Simulation summary

DFT-HSE06 run on 4H-SiC, Ru-for-Si substitution, 4H polytype, charge -1, spin 1/2, on the hexagonal site of Si, about Cs symmetry, nucleus: Ru with 4 C at 2.00 to 2.07 Å, part of the defect and with the most spin (remark: not checked against measurements) finished: quadrupole coupling eQVzz/h of ¹⁰¹Ru = -237 MHz, field-gradient asymmetry η = 0.11